Q: What does r2SCAN meta-GGA give for cubic Li12SrHg (Fm-3c, No. 226)?
A: The solar absorptance of a flat surface is 9 %, the localised surface plasmon Q factor (−ε_1/ε_2) for 555 nm light is 6.95, the reflectance at 555 nm is 92 %, the visible light transmission (VLT) at 10 nm film thickness is 69 %, the reflectance difference between polarizations at 555 nm is 0 points and the ratio of the two largest principal plasma energies (smaller/larger) is 1.

Q: What does r²SCAN+rVV10 give for PdTe3Se2 (P-3m1)?
A: The solar absorptance of a flat surface is 30 %, the localised surface plasmon Q factor (−ε_1/ε_2) for 633 nm light is 0.54, the reflectance at 633 nm is 72 %, the visible light transmission (VLT) at 10 nm film thickness is 15 %, the reflectance difference between polarizations at 633 nm is 1 points and the average interband ε_2 from 800 to 2500 nm is 63.7.